Simulation summary

Formula, Symmetry, System, Theory, Formation energy [eV]
tetragonal LaZr2NbO8, No. 82, "neutral niobium-on-zirconium antisite (4-fold site), supercell size: 24 atoms, reference: pure elements", PBEsol, 3.17